Calculated properties

LuCo4Au (F-43m); DFT (r2SCAN); E_f -0.2 eV/atom